DFT results

orthorhombic Ba2O6ScTa (Amm2, No. 38), neutral Ta interstitial (Ta_i), 30-atom cell, from the pure elements
functional: hybrid DFT (HSE06)
remark: doubtful: it includes the strain energy of another functional's geometry
formation energy: 7.92 eV

SnGe5SSe5 (Pm), neutral Se vacancy (site 5 of 5), 24-atom cell
functional: DFT (r2SCAN)
mean outward shift of the defect site's first shell of neighbours: -0.100 Å
largest shift of a host atom: 0.884 Å

trigonal AlB4InN6 (P3m1, No. 156), Pb substitutional on Al (Pb_Al), 1 in 4
functional: DFT (r2SCAN)
lattice constant a: 2.821 Å
lattice constant c: 14.49 Å
mean distance from the doped site to its 4 nearest neighbours: 2.053 Å
change in volume per atom: 3.409 %

rhombohedral FeIn3Ir4O14 (R-3m, No. 166)
functional: PET-OMat-S (machine-learned potential)
bulk modulus: 175 GPa